Task: estimate the PET-OMat-S (machine-learned potential) result for VReS2Se2 (space group #187) (remark: doubtful: it includes the strain energy of another functional's geometry).
Answer: E_f -0.48 eV atom⁻¹

Task: estimate the PBE result for ordered In0.25Sc0.75N (space group #25) (+1% biaxial strain parallel to (001)) (remark: doubtful).
Answer: reciprocal of the direction-averaged inverse hole effective mass 0.406 m_e

Task: estimate the HSE06@PBE result for a free-standing 2D crystal of BiSb5Se9 (uniaxially strained in-plane by +2.4%, normal to a shortest lattice vector, remaining dimensions unchanged).
Answer: calculated energy band gap 0.87 eV

Q: What does optB88-vdW give for LiIrAl2 (space group #225)?
A: The E_f is -0.78 eV atom⁻¹.

Q: What does revPBE give for Ba2MnNiO6 (space group #123) (ε_[110] = +0.5%, uniaxial)?
A: The density of electronic states g(E) within roughly 0.2 eV on either side of the Fermi level is 0.987 states/eV per atom, the spin polarisation in the vicinity of the Fermi level is -1.12 % and the max. atomic spin moment ms is 2.463 μ_B.

Q: What does PBE give for zinc silicon nitride (space group #160)?
A: The reciprocal of the direction-averaged inverse hole effective mass is 0.527 m_e, the polycrystalline shear modulus in the Voigt-Reuss-Hill approximation is 90.24 GPa, the polycrystalline Young's modulus (Hill) is 229.6 GPa, the single-crystal elastic constant C11 is 313.3 GPa and the single-crystal elastic constant C12 is 109.8 GPa.

Q: What does PBEsol give for Na4AgTl3 (space group #115)?
A: The calculated energy band gap is 0.00 eV.

Q: What does r2SCAN give for CsNaSe (space group #216)?
A: The volumetric mass density is 3.195 g cm⁻³, the average distance from each atom to its closest neighbor is 3.410 Å, the a-axis length is 7.874 Å and the ⟨dNN⟩ (Cs site, 4-fold coordination) is 3.410 Å.

Q: What does r2SCAN give for SnPb3Te4 (space group #160)?
A: The volume is 34.6 A^3/atom.

Q: What does PET-OMAD-S+D3(BJ) (machine-learned potential) give for ordered W0.5Mo0.5Se1.5Te0.5 (space group #156) ((0001) biaxial strain, ε∥ = -3.6%, ε⊥ = 0)?
A: The energy relative to the unstrained structure is 40.81 meV per atom and the avg. in-plane stress (+ = tension) is -9.861 GPa.

Task: estimate the vdW-DF-cx result for Pt5InPb (space group #123).
Answer: calculated energy band gap 0.00 eV

Task: estimate the MACE-MPA-0 (machine-learned potential) result for Pb2ZrSnO6 (space group #38).
Answer: volume 14.7 A^3/atom

In the lab, unstrained FeCr2O4 (spinel, Fd-3m) shows a saturation moment per atom of 0.12 μB (4.2 K, at 10 kOe).
Task: estimate the r2SCAN+rVV10 result for iron(II) chromite (space group #227) (+1% biaxial strain parallel to (001)).
Answer: magnetization M 0.29 Bohr magnetons per atom

Task: estimate the r2SCAN result for ordered W0.5Mo0.5Si2 (space group #67).
Answer: volume 13.4 A^3/atom

Q: What does PBEsol give for ordered CdS0.75Te0.25 (space group #156) (-3.6% biaxial strain parallel to (0001))?
A: The calculated energy band gap is 0.00 eV.

Q: What does PBEsol give for Cs3MgBr5 (space group #140)?
A: The conduction-band effective mass is 0.34 m_e.

Task: estimate the PBE+U result for Rb2CrI6O18 (space group #2).
Answer: E_f -1.15 eV atom⁻¹

Task: estimate the r2SCAN result for Sr2IrO2S2 (space group Imm2).
Answer: density of electronic states g(E) within roughly 0.2 eV on either side of the Fermi level 0.262 states/eV per atom, spin polarisation in the vicinity of the Fermi level -66.68 % and max. atomic spin moment ms 0.569 μ_B

Task: estimate the rev-vdW-DF2 result for WReSe2Te2 (space group P-6m2).
Answer: volume 22.4 A^3/atom

Q: What does SevenNet-0+D3(BJ) (machine-learned potential) give for KCdSb (space group #129) (ε_[110] = +0.75%, uniaxial)?
A: The volume is 31.3 A^3/atom.

Task: estimate the PBEsol result for CdFeO2 (space group #47).
Answer: density of electronic states g(E) within roughly 0.4 eV on either side of the Fermi level 0.715 states/eV per atom and max. atomic spin moment ms 3.523 μ_B

Task: estimate the PBE result for HfSnTe2Se2 (space group #5) (ε_[100] = +0.75%, uniaxial).
Answer: volume 38.6 A^3/atom

Task: estimate the LDA result for GeSi3O8 (space group C2/m) (+0.75% biaxial strain in the (100) plane).
Answer: reciprocal of the direction-averaged inverse hole effective mass 1.264 m_e

Task: estimate the LDA result for Hg2SeTe (space group R3m).
Answer: polycrystalline shear modulus in the Voigt-Reuss-Hill approximation 14.06 GPa, polycrystalline Young's modulus (Hill) 38.62 GPa, single-crystal elastic constant C11 74.37 GPa, single-crystal elastic constant C12 40.69 GPa, single-crystal elastic constant C13 36.22 GPa and single-crystal elastic constant C33 80.83 GPa

Experiment gives GaP (F-43m) an electron mass of 0.25 m_e (n-type, cyclotron mass, B along [100], pulsed-field cyclotron resonance).
Q: What does r2SCAN give for gallium(III) phosphide (uniaxial [110] strain of +2%, laterally clamped)?
A: The conduction-band effective mass is 0.33 m_e.

Task: estimate the MACE-MPA-0+D3(BJ) (machine-learned potential) result for ordered GaTe0.5Se0.5 (space group #164) (+1% biaxial strain parallel to (0001)).
Answer: energy relative to the unstrained structure 1.399 meV per atom and avg. in-plane stress (+ = tension) 0.817 GPa

Task: estimate the PBEsol result for ZnCdAl (space group #99).
Answer: volume 18.2 A^3/atom

Q: What does EAM (force field) give for Mo2Fe (space group #69) (ε_[001] = +3%, uniaxial)?
A: The energy relative to the unstrained structure is 10.08 meV per atom and the σ (uniaxial, tension positive) is 7.500 GPa.

Task: estimate the LDA result for a sheet of MoReS4 (+1.5% biaxial strain in its plane).
Answer: density of electronic states g(E) within roughly 0.2 eV on either side of the Fermi level 0.540 states/eV per atom, energy relative to the unstrained structure 5.210 meV per atom and mean normal membrane stress (tension positive) 1.637 N/m

Q: What does GW (G0W0 from PBE) give for delafossite copper indium oxide (space group #166)?
A: The calculated energy band gap is 1.28 eV.

As measured, Mg0.5Zn0.5O (alloy) has a band gap of 4.5 eV (film, metastable solid solution).
Task: estimate the HSE06@PBE result for MgZnO2 (space group P3m1) (+3% biaxial strain in the (11-20) plane).
Answer: calculated energy band gap 3.32 eV

Task: estimate the PBE result for Pb3Ti2SnO9 (space group #6).
Answer: min. Pb–1NN distance 2.456 Å and longest center-to-vertex distance in the Pb coordination polyhedron 2.953 Å